Simulation summary

| Formula | Space group | Case | Functional | Remark | Principal ¹⁴N hyperfine value (smallest in size) [MHz] | Principal ¹⁴N hyperfine value (middle in size) [MHz] | Principal ¹⁴N hyperfine value (largest in size) [MHz] | Core-polarization part of the isotropic ¹⁴N hyperfine coupling [MHz] |
|---|---|---|---|---|---|---|---|---|
| AlN (aluminum nitride) | - | Li dopant on an Al site complexed with a Ge dopant on an Al site, charge 0, spin 1/2, about Cs symmetry, nucleus: N with 4 Al at 1.89 to 1.90 Å, 2.88 Å from the atom with the most spin | DFT-HSE06 | - | 0.95 | 0.99 | 8.45 | -2.32 |
| BN | F-43m | O on N's site next to S on N's site, charge +1, spin 1/2, about Cs symmetry, nucleus: N with 4 B at 1.55 to 1.57 Å, 3.68 Å from the atom with the most spin, mean of 2 alike | DFT-HSE06 | this charge is never the stable one | 9.00 | 9.01 | 10.2 | -0.14 |
| GaN (gallium(III) nitride) | - | N self-interstitial complexed with a Fe dopant on a Ga site, charge +2, spin 2, about C1 symmetry, nucleus: N with 1 N at 1.18 Å, 1 Fe at 1.96 Å and 1 Ga at 2.00 Å, part of the defect, 1.96 Å from the atom with the most spin | DFT-HSE06 | may be spin-contaminated | -1.30 | 5.61 | 5.70 | 2.70 |